Simulation summary

| Formula | Space group | Case | Method | Remark | Result |
|---|---|---|---|---|---|
| Na2Li3IrO6 | C2/m, no. 12 | - | DFT-r2SCAN | - | quadrupole coupling size (Ir) 183 MHz; highest NQR line (Ir) 91.7 MHz |
| MoNiAsO | Pmmn, no. 59 | - | DFT-r2SCAN | - | plasma frequency 3.21 eV; rms Fermi velocity 3.43 ×10⁵ m/s; resistivity times mean free path 17.3 ×10⁻¹⁶ Ω m²; lowest plasma frequency 2.03 eV; highest plasma frequency 4.35 eV; resistivity times mean free path along best axis 9.69 ×10⁻¹⁶ Ω m² |
| melt-quenched amorphous O-In-Ga-Zn (14.3 at.% In, 14.3 at.% Ga and 14.3 at.% Zn, balance O) | - | Cu(Ga), averaged over sites | DFT-HSE06 | this method failed its lab check; a learned potential made the glass | effective correlation energy U (charge -1) 2.28 eV |
| ScIrGa2 | P21/m | 193Ir Mössbauer spectrum | DFT-r2SCAN | - | quadrupole splitting (Ir) 2.04 mm/s; field gradient Vzz (Ir) 13.0 ×10²¹ V/m²; field gradient's asymmetry (Ir) 0.32 |